crystal  space group  system  functional  average outward movement of the atoms coordinating the defect site [Å]  maximum atomic displacement in the host lattice [Å]
InAl2As3 (indium aluminum arsenide)  P3m1  neutral vacant Al site (Va(Al)) (site 2 of 2), 24-atom cell  DFT-LDA  -0.542  2.047